Computed values

With DFT (r2SCAN), we obtain for ordered Mg0.5Cd0.5O (R3m) a lowest zone-center optical phonon frequency (negative if imaginary) of 89.27 cm⁻¹, an average κ_L at room temperature of 24.77 W/m-K, a lattice thermal conductivity κ_⊥ (normal to c) at room temperature of 29.22 W/m-K, a lattice thermal conductivity κ_L along c at room temperature of 15.88 W/m-K and an average lattice thermal conductivity of the isotopically pure crystal at room temperature of 26.44 W/m-K.
Calculations on W2NiAl3 (R-3m) (uniaxial [0001] strain of -4.5%) with hybrid DFT (HSE06) yield a DOS near E_F (about ±0.2 eV) of 0.273 states/eV per atom, a strain energy per atom of 41.51 meV atom⁻¹ and a uniaxial stress σ (positive in tension) of -22.37 GPa.
With hybrid DFT (HSE06), we obtain for Zr2O (P-3m1) a calculated bandgap energy of 0.00 eV.
With PET-OMAD-S+D3(BJ) (machine-learned potential), we obtain for GaSbSe (Pm) a highest zone-center phonon frequency of the computed cell of 270.5 cm⁻¹.